First-principles data

Calculations on a neutral Nb vacancy (V$_{Nb}$) (site 1 of 8) in monoclinic Nb$_{4}$AsP$_{3}$ (Cm) (32-atom cell, from the pure elements) with PBEsol yield a defect formation energy of 4.44 eV.